cyclo[C(CH(CH3)2)CH2CH2CH(CH3)CHCH] adsorbate on the (0001) surface of ruthenium by rev-vdW-DF2 → smallest bond length between C of the adsorbate and Ru of the surface 2.17 Å, smallest bond length between H of the adsorbate and Ru of the surface 1.99 Å, length of the longest C-C bond within the adsorbed species 1.54 Å, carbon–hydrogen bond length in the adsorbate 1.14 Å